Simulation summary

monoclinic ZrO2, Au-for-Zr substitution (Au_Zr), charge 0, spin 1/2, about C1 symmetry, nucleus: O with 3 Zr at 2.08 to 2.18 Å and 1 O at 2.38 Å, 2.38 Å from the atom with the most spin
functional: r2SCAN on HSE06 geometries
remark: this charge is never the stable one
quadrupole coupling eQVzz/h of ¹⁷O: -2.76 MHz
net spin on the atom (in its Voronoi cell): 0.194 electrons

monoclinic HfO2 [P21/c], Rh-for-Hf substitution (Rh_Hf), charge +2, spin 3/2, about C1 symmetry, nucleus: O with 3 Hf at 2.05 to 2.12 Å, 5.18 Å from the atom with the most spin
functional: HSE06
remark: a lower, rearranged state exists; the sign means little, as η is near 1
quadrupole coupling eQVzz/h of ¹⁷O: -0.66 MHz
field-gradient asymmetry η: 0.98

alpha-quartz SiO2 [P3221], Ga on Si's site next to S on O's site, charge +2, spin 1/2, about C1 symmetry, nucleus: O with 1 Si at 1.62 Å and 1 Ga at 1.75 Å, 2.78 Å from the atom with the most spin
functional: r2SCAN on HSE06 geometries
quadrupole coupling eQVzz/h of ¹⁷O: -5.73 MHz
net spin on the atom (in its Voronoi cell): 0.048 electrons

α-Al2O3 [R-3c], Ca on Al's site, charge 0, spin 1/2, about C1 symmetry, nucleus: O with 4 Al at 1.84 to 1.98 Å, 4.92 Å from the atom with the most spin
functional: r2SCAN on HSE06 geometries
quadrupole coupling eQVzz/h of ¹⁷O: 2.02 MHz
net spin on the atom (in its Voronoi cell): 0.026 electrons

ordered Hf0.5Zr0.5O2 [Pc], Sr–N defect pair (Sr_Hf–N_O), polar orthorhombic phase, Hf and Zr in alternate (001) planes, charge 0, spin 1/2, on the O site with 2 Hf and 1 Zr at a mean 2.11 Å, about C1 symmetry, nucleus: O with 2 Hf at 1.99 to 2.18 Å and 1 Zr at 2.12 Å, 2.72 Å from the atom with the most spin
functional: r2SCAN on HSE06 geometries
quadrupole coupling eQVzz/h of ¹⁷O: 0.86 MHz
net spin on the atom (in its Voronoi cell): 0.021 electrons